{"formula": "the reaction Mo(C6H6)2* → Mo(cyclo[CCHCHCHCHCH])(C6H6)* + H* on Si-terminated tetragonal MoSi2(112) precovered with 19.4 Mo per nm²", "case": "1.65 nm² cell", "xc": "harmonic transition-state theory on optB88-vdW//rev-vdW-DF2", "remark": "the same calculation in rev-vdW-DF2 missed its lab check on clean surfaces' barriers; the barrier may be far too high, as the path may not begin at the reactant's lowest pose; the surface itself rearranges; may be too fast, as any rise to the separated fragments isn't counted", "log10 of the reaction probability per collision from the gas (300 °C)": 0.0}
{"formula": "Al(CH₃)₃(ads) → Al(CH₃)₂(ads) + CH₃(ads) on Cl-covered Rh(211), initial Cl coverage 5.6 atoms nm⁻²", "case": "supercell area of 1.07 nm²", "xc": "harmonic transition-state theory on RPBE//rev-vdW-DF2", "remark": "the saddle has no imaginary mode on a rigid slab; the layer rearranges into a higher form than its reference, and a lower one may exist; may be too fast, as any rise to the separated fragments isn't counted", "log10 of the reaction probability per collision from the gas (300 °C, if the layer doesn't block it)": -11.0}
{"formula": "reaction Ru(C6H6)(chd)* → Ru(cyclo[CCHCHCHCHCH])(chd)* + H* on Ru(10-15) precovered with 11.8 H per nm²", "case": "1.69 nm² cell, chd: 1,3-cyclohexadiene", "xc": "harmonic transition-state theory on optB88-vdW//rev-vdW-DF2", "remark": "the same calculation in rev-vdW-DF2 missed its lab check on clean surfaces' barriers; may be too fast, as any rise to the separated fragments isn't counted", "log10 of the reaction probability per collision from the gas (300 °C, if the layer doesn't block it)": 0.0}
{"formula": "reaction HCl* → Cl* + H* on Ni-terminated δ-Ni2Si(100) (axes b < a < c) precovered with 5.7 Cl per nm²", "case": "supercell area of 1.05 nm²", "xc": "harmonic transition-state theory on r²SCAN+rVV10//rev-vdW-DF2", "remark": "the same calculation in rev-vdW-DF2 missed its lab check on clean surfaces' barriers; any barrier to entering the layer is left out", "log10 of the reaction probability per collision from the gas (300 °C, if the layer doesn't block it)": 0.0}
{"formula": "the reaction MoO2I2* → MoOI2* + O* on Mo(110) precovered with 5.3 I per nm²", "case": "1.12 nm² cell", "xc": "harmonic transition-state theory on optB88-vdW//rev-vdW-DF2", "remark": "the same calculation in rev-vdW-DF2 missed its lab check on clean surfaces' barriers; the barrier may be too high, as the path starts above the reactants' lowest state; the layer rearranges into a higher form than its reference, and a lower one may exist; may be too fast, as any rise to the separated fragments isn't counted", "log10 of the reaction probability per collision from the gas (300 °C, if the layer doesn't block it)": 0.0}
{"formula": "dissociation of adsorbed HCOOH into adsorbed HCOO and H on CO-precovered Ir(211) (9.1 CO per nm²)", "case": "supercell area of 1.09 nm²", "xc": "harmonic transition-state theory on optB88-vdW//rev-vdW-DF2", "remark": "the same calculation in rev-vdW-DF2 missed its lab check on clean surfaces' barriers; any barrier to entering the layer is left out", "log10 of the reaction probability per collision from the gas (300 °C, if the layer doesn't block it)": -1.8}
{"formula": "reaction Ti(N(CH3)2)2Cl2* → Ti(CH3NCH2)(N(CH3)2)Cl2* + H* on Al-terminated Al3Ti(110) precovered with 8.6 Cl per nm²", "case": "supercell area of 1.4 nm²", "xc": "harmonic transition-state theory on RPBE//rev-vdW-DF2", "remark": "the surface itself rearranges; may include a further rebuilding of the surface; the layer is metastable; may be too fast, as any rise to the separated fragments isn't counted", "log10 of the reaction probability per collision from the gas (300 °C, if the layer doesn't block it)": -22.4}
{"formula": "the reaction TaBr5* → TaBr4* + Br* on Si-terminated TaSi2(10-12) precovered with 7.9 Cl per nm²", "case": "1.53 nm² cell", "xc": "harmonic transition-state theory on optB88-vdW//rev-vdW-DF2", "remark": "the same calculation in rev-vdW-DF2 missed its lab check on clean surfaces' barriers; the surface itself rearranges; counts from the reactant's rearranged layer; the top may be too high, as its layer is in a higher form than the reactant's; may include a further rebuilding of the surface; may be too fast, as any rise to the separated fragments isn't counted", "log10 of the reaction probability per collision from the gas (300 °C, if the layer doesn't block it)": -9.0}